[r²SCAN+rVV10] ordered W0.5Mo0.5S2 in #12, under 1.5 GPa (remark: doubtful): me* = 0.53 m_0
[DFT (PBE)] NaAgCl2 in #156: me* = 0.40 m_0
[DFT (PBE)] Lu2TaNbO8 in #3, -1.5% strain applied along the [100] axis (remark: doubtful): me* = 4.00 m_0
[PBE+D3(BJ)] InS in #194: me* = 0.14 m_0; vs measured: InS (orthorhombic, Pnnm): electron mass = 0.4 m_e